Calculated properties

- germanium(IV) sulfate (C2/c, no. 15): r2SCAN+rVV10 average frequency weighted by the Ge partial VDOS 269 cm-1, average frequency weighted by the S partial VDOS 663 cm-1, average frequency weighted by the O partial VDOS 532 cm-1
- orthorhombic silver indium sulfide: r²SCAN Ag RMS displacement per axis at 0 K 0.057 Å, In RMS displacement per axis at 0 K 0.043 Å, S RMS displacement per axis at 0 K 0.055 Å
- MgNiGe (Pnma, no. 62): r²SCAN resistivity ρ at 300 K 18 μΩ-cm
- Cd4ZnO5 (R3m): r²SCAN average phonon frequency 264 cm-1, Debye temperature from the first moment of the phonon density of states 506 K, width of the widest forbidden frequency range between phonon bands 54 cm-1, zero-point vibrational energy (ZPVE) 49.1 meV per atom, specific heat capacity at constant volume cV (T = 298 K) 0.354 J/(g K)
- BaY6Si3B6O24F2 (P3m1), electrons: r2SCAN+SOC absolute Seebeck coefficient S(T = 900 K) at doping level N = 1e+18 cm⁻³ -650 uV/K, absolute Seebeck coefficient S(T = 900 K) at doping level N = 1e+19 cm⁻³ -453 uV/K, absolute Seebeck coefficient S(T = 900 K) at doping level N = 1e+20 cm⁻³ -260 uV/K, absolute Seebeck coefficient S(T = 900 K) at doping level N = 1e+21 cm⁻³ -102 uV/K
- herderite (CaBe(PO4)F): r²SCAN highest polar longitudinal optical phonon frequency 1190 cm-1
- RbNa5Be8O11 (P-1, no. 2), at 300 K: r²SCAN lattice thermal conductivity 1.4 W/m-K, lattice thermal conductivity κ_pure of isotopically pure material 1.4 W/m-K, phonon thermal conductivity for a grain size of 100 nm 1.4 W/m-K, thermal diffusivity due to phonons 0.56 mm²/s, volumetric specific heat at constant volume 2.56 MJ/(m³ K), heat-capacity-weighted relative anharmonic linewidth (% of phonon frequency) 5.4
- ordered AgAlTe1.5Se0.5 (C2, no. 5), electron carriers: HSE06+SOC highest power factor normalised by the relaxation time at 300 K 1.6 ×10¹⁰ W/(m K² s), highest power factor normalised by the relaxation time at 600 K 4.9 ×10¹⁰ W/(m K² s), highest power factor normalised by the relaxation time at 900 K 14 ×10¹⁰ W/(m K² s)
- Ca2CuF6 (Cmce, no. 64), at 300 K: r²SCAN lattice contribution to the thermal conductivity parallel to a 3.3 W/m-K, b-direction phonon thermal conductivity kph 3.7 W/m-K, lattice thermal conductivity along the c axis 3.8 W/m-K
- Na5PuO6 (C2/m, no. 12): r2SCAN and HSE06 highest polar longitudinal optical phonon frequency 676 cm-1
- RbY2CuS4 (Cmcm, no. 63): r²SCAN Rb RMS displacement per axis at 298 K 0.117 Å, Y RMS displacement per axis at 298 K 0.085 Å, Cu RMS displacement per axis at 298 K 0.110 Å, S RMS displacement per axis at 298 K 0.091 Å
- La2Pt2O5 (P42/m): r²SCAN mean onsite force constant of the lanthanum atoms 178 N/m, mean onsite force constant of the platinum atoms 388 N/m, mean onsite force constant of the oxygen atoms 190 N/m
- SmTiO3Cl (C2/m, no. 12): r²SCAN clamped-ion dielectric permittivity ε(∞) 4.29, phonon contribution to the static permittivity 32.2, index of refraction 2.07, linear birefringence 0.108, reflectance R (hν < Eg) 0.122, high-frequency polarizability α∞ 11.6 Å³ per formula unit
- Bi3Cu2Sb3O14 (R-3m, no. 166): r²SCAN (remark: has imaginary modes) lowest phonon frequency ω_min (imaginary shown as negative) -69 cm-1
- Ba2La2MnW2O12 (R-3m): r2SCAN+U net spin moment 0.0 μB per atom
- olivine-type Mg2SnS4: r²SCAN static k value 10